First-principles data

transition-state theory on optB88-vdW//r2SCAN+rVV10 predicts that the reaction [CH3S]* + HfCl4 → Cl* + [CH3S]HfCl3 at a full inhibitor layer of methanethiol (bound by MeSH + OH* → CH3S* + H2O; 3.3 per nm²), less one molecule per cell, on amorphous HfO2 with 6.7 OH per nm² (1.19 nm² cell, gas at 10 Pa) (remark: not checked against measurements; from a constrained structure, not a true saddle; in the adsorbed product the ligand only bridges to the surface; one patch of a glass that a learned potential made; the true top may be higher; with estimated vibrations) has a log₁₀ of the net reaction rate per surface site (s⁻¹) at 150 °C, side reactions ignored of -0.7, a log₁₀ of the net reaction rate per surface site (s⁻¹) at 250 °C, side reactions ignored of 3.0 and a log₁₀ of the net reaction rate per surface site (s⁻¹) at 350 °C, side reactions ignored of 3.9.